rev-vdW-DF2+U+SOC predicts that Ga2CoSe4 (I-42m) (+1.5% equibiaxial strain in (001)) has a largest single-site spin moment (m_max) of 2.523 Bohr magnetons and a maximum on-site orbital magnetic moment (absolute value) of 0.171 Bohr magnetons.
DFT-PBEsol gives Pb4GaZn3Mn4 (Amm2) (remark: not the ground state) an aggregate compressional wave velocity VP of 3.546 km s⁻¹, a polycrystalline transverse sound velocity of 2.058 km s⁻¹ and a Debye temperature from elastic wave velocities of 260.3 K.
HSE12s gives CaZrIr2Al (I-4m2) an elastic constant C33 of 216.7 GPa, an elastic constant C44 of 27.33 GPa, a ν (Hill average) of 0.380, an aggregate compressional wave velocity VP of 4.406 km s⁻¹, a polycrystalline transverse sound velocity of 1.941 km s⁻¹ and a Debye temperature from elastic wave velocities of 240.0 K.
optB88-vdW gives Al2Nb3ZrC2 (P3m1) a density of electronic states g(E) within roughly 0.2 eV on either side of the Fermi level of 0.409 states/eV per atom.